Computed values

Li2Ag5In (I4/mmm) was studied in PBEsol, harmonic, where its minimum PBEsol ω_opt at Γ (< 0 if imaginary) equals 50 cm-1, its highest Γ-point phonon frequency without LO-TO splitting (PBEsol) equals 364 cm-1, its PBEsol frequency of the softest cell-doubling mode (negative values denote imaginary modes) equals 50 cm-1, its PBEsol frequency of the most unstable phonon mode (negative, or 0 if no mode is unstable) equals 0 cm-1, its highest phonon frequency calculated with PBEsol equals 369 cm-1 and its average phonon wavenumber in GGA-PBEsol equals 157 cm-1.